In3 La3 Pt1 Rh2 (space group No. 189) by r2SCAN => g(E_F) 0.55 per eV per atom
Y2NiAuC (space group P4/mmm) by r2SCAN => imaginary part of the interband dielectric function at 3 eV 8.3, imaginary part of the interband dielectric function at 5 eV 5.3
NaSr3Cl7 (space group Cmcm) by r2SCAN+rVV10 => DOS effective mass m_d* of the conduction band 0.45 m_0, effective density of states for electrons at T = 300 K 7.6e+18 cm^-3, energy separation between the two lowest conduction bands 0.63 eV, m_h 1.7 m_0, effective hole mass for density of states calculations 7.4 m_0, effective density of states for holes at T = 300 K 5.1e+20 cm^-3
As1 Nb2 Pd8 (space group No. 71) by r2SCAN => imaginary part of the interband dielectric function at 3 eV 21, imaginary part of the interband dielectric function at 5 eV 8.9
Nb1 O6 Ra2 Sc1 (space group No. 225) by HSE06 => calculated band gap E_g 4.25 eV
C2 Nd1 O6 Rb1 (space group No. 15) by r2SCAN shifted to the HSE06 gap => refractive index in the long-wavelength limit 1.64, high-frequency dielectric constant ε_∞ 2.69, refractive index at a wavelength of 589 nm 1.66, zero-frequency electronic birefringence Δn(0) 0.114, birefringence at 589 nm 0.119, Abbe number V_d 58
C8H14CoO12 (space group P-1) by r2SCAN+U+rVV10 shifted to the HSE06 gap => refractive index in the long-wavelength limit 1.69, high-frequency dielectric constant ε_∞ 2.86, refractive index at a wavelength of 589 nm 1.73, zero-frequency electronic birefringence Δn(0) 0.413, birefringence at 589 nm 0.474, Abbe number V_d 22
Ga3 Rh2 (space group No. 164) by r2SCAN => reflectance at 450 nm 42 %, reflectance at 550 nm 52 %, reflectance at 633 nm 50 %, reflectance at 650 nm 48 %